rhombohedral Al4Ge2RhY (R-3m), (11-20)-oriented surface, 8.2 Å slab by r²SCAN => E_vac − EF 4.00 eV
rhombohedral chromium aluminum carbide (R-3m), (11-20)-oriented surface, 4.2 Å slab by HSE12s (remark: doubtful) => E_vac − EF 4.12 eV